- Hf2ZrPd4Ge2Si2 in Immm, on the lattice of Hf2ZrNi4Ge2Si2: r2SCAN meta-GGA θD^el 462.4 K
- RbBeAs in P63/mmc: r2SCAN meta-GGA θD^el 324.1 K
- SnTe in P63/mmc: DFT (PBEsol) θD^el 186.5 K [lab value: SnTe (cubic, Fm-3m): Debye temperature = 132 K]
- IrHgS4 in P2/m, No. 10: r2SCAN meta-GGA θD^el 232.8 K
- HfPd in P4/nmm, No. 129: HSE06 hybrid DFT θD^el 275.0 K
- LaCaPS in R-3m, No. 166: DFT (PBEsol) θD^el 241.8 K
- ZrGeO4 in Cmmm, No. 65: DFT-LDA θD^el 665.7 K, hole effective mass (harmonic mean over directions) 1.628 m₀
- Na2CdSiSe3Te in Cm, No. 8, P = 0.5 GPa: DFT (PBEsol) θD^el 167.7 K